DFT results

We ran PBEsol on the PdNbHf(100) surface (#129) (8.5 Å film) and found that its E_vac − EF is 3.76 eV.